Simulation summary

## cubic gallium phosphide in F4̄3m, vacancy Frank partial, 1/3⟨111⟩ partial dislocation, line along ⟨110⟩, fault in the (111) plane, core configuration of lowest energy found, periodic dipoles with 17 Å between cores
r2SCAN results
remark: not checked against measurements
shortest Ga-P bond length at the P core: 2.28 Å
d_max(Ga–P) at the P core: 2.52 Å
shortest P-P bond length at the P core: 2.21 Å
d_max(P–P) at the P core: 2.28 Å